Calculated properties

At the GGA-PBEsol level, Al$_{2}$MgGeN$_{4}$ in No. 6 shows a static ε$_{r}$ of 9.1. According to GGA-PBEsol, Ca2AlTaO6 in R-3 has a static ε$_{r}$ of 45.6. In experiments on Ca(Al0.5Ta0.5)O3 (alloy, perovskite, P21/c), the static permittivity is 20 (ceramic, microwave frequency). At the r²SCAN level, ZnCdBeTe$_{2}$Se in No. 5 shows a static ε$_{r}$ of 10.1. According to SOGGA, CdSiN$_{2}$ in No. 122 has a static ε$_{r}$ of 11.1. At the r²SCAN level, BiZn$_{3}$Ca$_{3}$Sb$_{2}$H$_{3}$ in No. 146 shows a static ε$_{r}$ of 22.2. At the GGA-PBEsol level, CdK$_{2}$SiSe$_{4}$ in No. 82 shows a static ε$_{r}$ of 12.2. At the GGA-PBEsol level, Ta$_{2}$AlScO$_{8}$ in No. 65 shows a static ε$_{r}$ of 53.7. At the GGA-PBEsol level, Mg2CdZnTe4 in Pmm2 (+2.25% shear strain between [010] and [100]) shows a static ε$_{r}$ of 9.7.